Computed values

aqueous N2H5⁺, singlet, protonated at amine N; ligand, in any protonation state: hydrazine | ωB97M-V/SMD//B3LYP-D4 with 12 explicit outer waters | mean sum of IAO partial charges on the outer water molecules: 0.14 e